DFT results

r2SCAN gives Ti2GeC MAX phase (space group P63/mmc) a mean interband ε2 from 800 to 2500 nm of 24.